First-principles data

* zincblende aluminum nitride: an estimate of the branch point branch-point energy relative to the valence band maximum 2.80 eV